DFT results

ZrN(100) slab, initially bare, with F surface coverage of 1.2 atoms per square nanometre, simulation cell with a 0.84 nm² cross-section parallel to the surface by r2SCAN+rVV10 (remark: from a provisional projection) -> mean F-Zr ICOHP (added F bonded to 1 Zr) -6.12 eV, mean F-Zr bond order ICOBI (added F bonded to 1 Zr) 0.74